Ta2VC3 (space group Immm), +2.4% biaxial strain in the (001) plane
functional: r²SCAN
longest V–neighbour distance in the first coordination sphere: 2.246 angstrom
ε_zz (z normal to the (001) plane): -1.380 %

Ti3VO8 (space group C222), -2% uniaxial strain along [100]
functional: PBEsol
longest V–neighbour distance in the first coordination sphere: 1.952 angstrom
mean strain normal to the load axis: 0.891 %

HfVO4 (space group Pc), -2% biaxial strain in the (001) plane
functional: PBEsol
longest V–neighbour distance in the first coordination sphere: 2.217 angstrom
ε_zz (z normal to the (001) plane): 1.758 %

VSn3S6Se2 (space group P2/m), +1.6% biaxial strain in the (001) plane
functional: PBE+D3(BJ)
longest V–neighbour distance in the first coordination sphere: 2.502 angstrom
ε_zz (z normal to the (001) plane): -2.419 %

monoclinic VCl2 (space group C2/m, No. 12), ε_biax = -1% in the (001) plane
functional: PBE+D3(BJ)
longest V–neighbour distance in the first coordination sphere: 2.451 angstrom
ε_zz (z normal to the (001) plane): 0.781 %

monoclinic MoVTi2N4 (space group Cm, No. 8), ε_biax = +2.4% in the (010) plane
functional: PBE
longest V–neighbour distance in the first coordination sphere: 2.320 angstrom
ε_zz (z normal to the (010) plane): -1.492 %

orthorhombic VWO4 (space group Cmmm, No. 65), -2.4% uniaxial deformation along [100]
functional: PBE
longest V–neighbour distance in the first coordination sphere: 2.001 angstrom
mean strain normal to the load axis: 0.599 %

Hf3VS8 (space group P2/m), +1% uniaxial strain along [010]
functional: PBE+D3(BJ)
longest V–neighbour distance in the first coordination sphere: 2.425 angstrom
mean strain normal to the load axis: -0.195 %

VFeO4-II
functional: PBEsol
longest V–neighbour distance in the first coordination sphere: 1.771 angstrom

orthorhombic NbVO4 (space group Cmmm, No. 65), -2.4% uniaxial deformation along [100]
functional: PBEsol
longest V–neighbour distance in the first coordination sphere: 1.980 angstrom
mean strain normal to the load axis: 0.583 %

VSnSe4 (space group P2/m), +2.4% uniaxial strain along [001]
functional: PBE+D3(BJ)
longest V–neighbour distance in the first coordination sphere: 2.519 angstrom
mean strain normal to the load axis: -0.872 %

orthorhombic VNb2Ta2N5 (space group Imm2, No. 44), pressure: 2 GPa
functional: PBEsol
longest V–neighbour distance in the first coordination sphere: 2.187 angstrom
(V − V_0)/V_0: -0.597 %

monoclinic VTi3B4 (space group Pm, No. 6), ε_biax = +1% in the (001) plane
functional: PBE
longest V–neighbour distance in the first coordination sphere: 2.302 angstrom
ε_zz (z normal to the (001) plane): -0.473 %

Ta3VO10 (space group Pm), at 6 GPa
functional: LDA
longest V–neighbour distance in the first coordination sphere: 1.894 angstrom
(V − V_0)/V_0: -5.468 %

orthorhombic VHfSi4 (space group Amm2, No. 38), pressure: 10 GPa
functional: PBE
longest V–neighbour distance in the first coordination sphere: 2.655 angstrom
(V − V_0)/V_0: -6.361 %

MoPt2-type Pt2V, ε_biax = -1.2% in the (100) plane
functional: r²SCAN
longest V–neighbour distance in the first coordination sphere: 2.809 angstrom
ε_zz (z normal to the (100) plane): 0.881 %

orthorhombic Mo2VSi6 (space group Fmmm, No. 69)
functional: PBE
longest V–neighbour distance in the first coordination sphere: 2.620 angstrom

orthorhombic WVN2 (space group Pmm2, No. 25)
functional: r²SCAN
longest V–neighbour distance in the first coordination sphere: 2.117 angstrom

NbVP2 (space group Imm2), -3% biaxial strain in the (001) plane
functional: PBE
longest V–neighbour distance in the first coordination sphere: 2.407 angstrom
ε_zz (z normal to the (001) plane): 3.157 %

monoclinic VOF3 (space group P2_1/c, No. 14), ε_biax = +1.5% in the (010) plane
functional: PBE+D3(BJ)
longest V–neighbour distance in the first coordination sphere: 1.887 angstrom
ε_zz (z normal to the (010) plane): -0.920 %

monoclinic PtVTe4 (space group P2/m, No. 10), ε_biax = -1% in the (001) plane
functional: PBE+D3(BJ)
longest V–neighbour distance in the first coordination sphere: 2.709 angstrom
ε_zz (z normal to the (001) plane): 1.101 %

monoclinic VTaO5 (space group P2/m, No. 10), pressure: 10 GPa
functional: PBEsol
longest V–neighbour distance in the first coordination sphere: 2.083 angstrom
(V − V_0)/V_0: -8.171 %

monoclinic VCrS4 (space group P2/m, No. 10), ε_biax = -4.5% in the (001) plane
functional: PBE+D3(BJ)
longest V–neighbour distance in the first coordination sphere: 2.307 angstrom
ε_zz (z normal to the (001) plane): 4.342 %

MnP-type VAs, ε_biax = +1% in the (010) plane
functional: PBE
longest V–neighbour distance in the first coordination sphere: 3.082 angstrom
ε_zz (z normal to the (010) plane): -0.951 %

CrB-type VB, ε_biax = +0.75% in the (001) plane
functional: PBE
longest V–neighbour distance in the first coordination sphere: 2.354 angstrom
ε_zz (z normal to the (001) plane): -0.273 %

monoclinic Sn2VS2Se4 (space group Cm, No. 8), ε_biax = +0.75% in the (001) plane
functional: PBE+D3(BJ)
longest V–neighbour distance in the first coordination sphere: 2.588 angstrom
ε_zz (z normal to the (001) plane): -0.901 %

brannerite-type ZnV2O6 (space group C2/m), -3.6% uniaxial strain along [010]
functional: r²SCAN
longest V–neighbour distance in the first coordination sphere: 1.820 angstrom

V2O5, sheet
functional: PBE
remark: doubtful: the result may have an error that comes from the set-up or the analysis
longest V–neighbour distance in the first coordination sphere: 1.869 angstrom

orthorhombic VTi2HfO8 (space group Cmmm, No. 65), ε_biax = +0.8% in the (010) plane
functional: LDA
longest V–neighbour distance in the first coordination sphere: 1.952 angstrom
ε_zz (z normal to the (010) plane): -0.272 %

Ta2VNb3C6 (space group C2/m), +0.75% biaxial strain in the (100) plane
functional: r²SCAN
longest V–neighbour distance in the first coordination sphere: 2.197 angstrom
ε_zz (z normal to the (100) plane): -0.287 %

orthorhombic VO2 (space group Pmc2_1, No. 26), ε_biax = +4.5% in the (001) plane
functional: PBE
remark: not the ground state
longest V–neighbour distance in the first coordination sphere: 2.096 angstrom
ε_zz (z normal to the (001) plane): -5.465 %

orthorhombic AuCoVY (space group Amm2, No. 38), pressure: 10 GPa
functional: PBE
longest V–neighbour distance in the first coordination sphere: 2.290 angstrom
(V − V_0)/V_0: -9.959 %